Sr3Ga8 [P-1] was studied in r2SCAN+SOC, where its DOS near EF (about ±0.4 eV) equals 0.350 states/eV per atom.
cadmium monoxide [Fm-3m] was studied in PBEsol, where its DOS near EF (about ±0.4 eV) equals 0.299 states/eV per atom.
ordered HgGeP0.5As1.5 [C2] was studied in PBEsol+D3(BJ), where its theoretical highest occupied to lowest unoccupied eigenvalue gap equals 0.000 eV.
TaMoCo5Al [Amm2] was studied in r2SCAN, where its lattice parameter a equals 4.133 Å, its lattice constant b equals 5.289 Å and its c equals 8.733 Å.
Within PBEsol+DMFT, Sc3Mn2CuPb3 [Amm2] is found to have a theoretical energy band gap of 0.00 eV.
Within r2SCAN, Rh_Al (4-fold site) in rhombohedral tetraaluminium tricarbide (1 in 28) is found to have a substitutional energy of 4.03 eV.
Within PET-MAD-S 1.6 (machine-learned potential), Ti4AlC2S [P-6m2] (remark: without LO-TO splitting) is found to have a highest-frequency Γ mode without LO–TO splitting of 618 1/cm.
Within r2SCAN+SOC, Ba2PtSi [Amm2] is found to have a theoretical energy band gap of 0.00 eV.